Simulation summary

formula & case & theory & remark & theoretical intrinsic coercivity from the steepest slope of the polarization-reversal path, forward [MV/cm] & backward-switching intrinsic E$_{c}$, from the steepest gradient of the energy–polarization path [MV/cm] \\
\hline
polar orthorhombic (Pca21) ZrO2 with Ce on 12.5% of the cation sites & (111) film at 0% biaxial strain, one quasi-random Zr28Ce4O64 cell, uniform polarization reversal with oxygen crossing the cation planes, through Pbcm & GGA-PBEsol & the same calculation in r2SCAN+rVV10 missed its lab check; real films switch at far lower fields & 13.7 & 13.7 \\
HfO$_{2}$ (polar orthorhombic Pca2₁) doped with Sc on 6.25% of the cation sublattice and charge-balanced by vacancies on 1.56% of O sites & (001) film at -1% biaxial strain, one quasi-random Hf30Sc2O63 cell, uniform polarization reversal with oxygen crossing the cation planes, through Pbcm & r2SCAN meta-GGA & the same calculation in r2SCAN+rVV10 missed its lab check; real films switch at far lower fields & 20.0 & 20.6 \\
ZnO (wurtzite), In content 8.33% of cation sites, compensating cation vacancies 4.17% of cation sites & stress-free, one quasi-random Zn42In4O48 cell, uniform polarization reversal through the layered hexagonal structure & GGA-PBEsol & the same calculation in r2SCAN+rVV10 missed its lab check; real films switch at far lower fields & 13.1 & 13.3 \\
polar orthorhombic (Pca21) HfO2 with Y on 6.25% of the cation sites and compensating vacancies on 1.56% of the O sites & (111) film at +2% biaxial strain, one quasi-random Hf30Y2O63 cell, uniform polarization reversal through the tetragonal structure & r2SCAN+rVV10 & this method missed its lab check; the tetragonal structure is distorted; real films switch at far lower fields & 11.4 & 10.0 \\
polar orthorhombic (Pca21) HfO2 with Sc on 6.25% of the cation sites and Mo on 3.12% of the cation sites & stress-free, one quasi-random Hf29Sc2MoO64 cell, uniform polarization reversal through the tetragonal structure & DFT-LDA & the same calculation in r2SCAN+rVV10 missed its lab check; real films switch at far lower fields & 16.3 & 16.6 \\
ZnO (wurtzite), Y content 12.5% of cation sites, compensating cation vacancies 6.25% of cation sites & stress-free, one quasi-random Zn39Y6O48 cell, uniform polarization reversal through the layered hexagonal structure & DFT-LDA & the same calculation in r2SCAN+rVV10 missed its lab check; includes an atom's hop to another site; real films switch at far lower fields & 16.8 & 13.3 \\
Pca2₁ Hf$_{0.25}$Zr$_{0.75}$O$_{2}$ with 6.25% Ti on the cation sites & stress-free, one quasi-random Zr23Hf7Ti2O64 cell, uniform polarization reversal with oxygen crossing the cation planes, through Pbcm & r2SCAN meta-GGA & the same calculation in r2SCAN+rVV10 missed its lab check; real films switch at far lower fields & 14.2 & 14.2 \\
Pca2₁ ZrO$_{2}$ with Si on 3.12% and Ti on 3.12% of the cation sites & stress-free, one quasi-random Zr30SiTiO64 cell, uniform polarization reversal with oxygen crossing the cation planes, through Pbcm & GGA-PBEsol & the same calculation in r2SCAN+rVV10 missed its lab check; the polar phase is strongly distorted; real films switch at far lower fields & 26.0 & 13.6 \\
Pca2₁ Hf$_{0.5}$Zr$_{0.5}$O$_{2}$ with Si on 3.12% and Ce on 3.12% of the cation sites & stress-free, one quasi-random Hf15Zr15SiCeO64 cell, uniform polarization reversal with the polar and spacer layers swapping roles & r2SCAN meta-GGA & the same calculation in r2SCAN+rVV10 missed its lab check; another path to the same state is lower; real films switch at far lower fields & 10.3 & 11.2 \\
polar orthorhombic (Pca21) HfO2 with Gd on 6.25% of the cation sites and F on 3.12% of the anion sites & stress-free, one quasi-random Hf30Gd2O62F2 cell, uniform polarization reversal through the tetragonal structure & r2SCAN meta-GGA & the same calculation in r2SCAN+rVV10 missed its lab check; the tetragonal structure is distorted; real films switch at far lower fields & 16.2 & 16.0 \\
wurtzite-type ZnO with sodium substituted on 4.17% and boron on 4.17% of the cation sites & stress-free, one quasi-random Zn44Na2B2O48 cell, uniform polarization reversal through the layered hexagonal structure & GGA-PBEsol & the same calculation in r2SCAN+rVV10 missed its lab check; real films switch at far lower fields & 23.6 & 23.4 \\
wurtzite-type AlN with calcium substituted on 16.7% and hafnium on 16.7% of the cation sites & (0001) film at +1% biaxial strain, one quasi-random Al32Ca8Hf8N48 cell, uniform polarization reversal through the layered hexagonal structure & GGA-PBEsol & the same calculation in r2SCAN+rVV10 missed its lab check; real films switch at far lower fields & 21.0 & 21.1 \\
wurtzite-type AlN with gallium substituted on 16.7% and lutetium on 16.7% of the cation sites & stress-free, one quasi-random Al32Ga8Lu8N48 cell, uniform polarization reversal through the layered hexagonal structure & r2SCAN meta-GGA & the same calculation in r2SCAN+rVV10 missed its lab check; real films switch at far lower fields & 28.6 & 29.0 \\
polar orthorhombic (Pca21) Hf0.5Zr0.5O2 with Y on 6.25% of the cation sites and W on 3.12% of the cation sites & stress-free, one quasi-random Zr15Hf14Y2WO64 cell, uniform polarization reversal through the tetragonal structure & DFT-LDA & the same calculation in r2SCAN+rVV10 missed its lab check; real films switch at far lower fields & 13.3 & 12.5 \\
ZrO$_{2}$ (polar orthorhombic Pca2₁) doped with La on 6.25% of the cation sublattice and charge-balanced by vacancies on 1.56% of O sites & (001) film at -1% biaxial strain, one quasi-random Zr30La2O63 cell, uniform polarization reversal with oxygen crossing the cation planes, through Pbcm & DFT-LDA & the same calculation in r2SCAN+rVV10 missed its lab check; real films switch at far lower fields & 15.9 & 14.9 \\
wurtzite-type GaN with beryllium substituted on 16.7% and titanium on 16.7% of the cation sites & stress-free, one quasi-random Ga32Be8Ti8N48 cell, uniform polarization reversal through the layered hexagonal structure & GGA-PBEsol & the same calculation in r2SCAN+rVV10 missed its lab check; real films switch at far lower fields & 23.6 & 24.0 \\